DFT results

Q: What does rev-vdW-DF2 give for F in-diffusion at the Si/Ti-terminated C54-TiSi2(131) surface (axes a < b < c, the most weakly bound atom of an adsorbed layer of 9.5 F atoms/nm² (7 per cell), with the others left on the surface, from its most stable site on the surface to that up to 2.15 Å deep) (remark: not checked against measurements; metastable, as a structure with a displaced host atom lies lower; rough, as the saddle is mainly a motion of other atoms; the saddle leads to a state with another adatom moved)?
A: The zero-point energy correction to the barrier is -0.01 eV and the pre-exponential factor at 300 °C is 2.5e+12 s⁻¹.